Crystal; Space group; System; Functional; Remark; Calculated HOMO-LUMO gap [eV]
half-Heusler YNiBi; F-43m; neutral B interstitial, 24-atom cell; DFT-r2SCAN; doubtful: the moment doesn't fit the electron count, so bands are partly filled on this k-mesh; 0.000